Calculated properties

Formula  System  Functional  Remark  Result
nitrogen vacancy near the Al2SiO5/GaN(0001) interface  interface 2: N-polar GaN(000-1) against Al2SiO5, site 0.8 Å into GaN with 3 Ga and 1 Si neighbours  DFT-HSE06  one site in one model; one charge is only metastable; not converged with the cell's size; this method missed its lab check  vertical trap level above EV of GaN, charge state -3 → -2 3.78 eV; reorganisation energy released in charge state -2 after vertical charge transition from -3 0.68 eV; mass-weighted distortion ΔQ (-2/-3) 2.8 amu^½ Å
a Ga vacancy near the interface of SiO2 on the polar faces of GaN  6.0 Å into the GaN from interface 1, the Ga face, (0001), of GaN against SiO2, at a site bonded to 4 N  DFT-HSE06  one site in one model; the defect moves or rebonds away from this site; not converged with the cell's size; an unsure charge correction; this method missed its lab check; includes rebonding  vertical trap level above EV of GaN, charge state +4 → +3 1.35 eV; reorganisation energy released in charge state +3 after vertical charge transition from +4 1.06 eV; vertical trap level above EV of GaN, charge state +3 → +4 -0.66 eV; reorganisation energy released in charge state +4 after vertical charge transition from +3 0.96 eV; mass-weighted distortion ΔQ (+4/+3) 2.2 amu^½ Å